## AgZn2AlO4 [I-42m], carriers: electrons
full matrix elements in PBEsol, on HSE06's bands results
electron mobility μ_e (full matrix elements): 160 cm²/Vs